Simulation summary

Task: estimate the HSEsol result for CuNiLaCa (Amm2, no. 38).
Answer: theoretical E_gap 0.0 eV

Task: estimate the HSE06 hybrid DFT result for CaBi2S3O (Cm).
Answer: theoretical E_gap 1.8 eV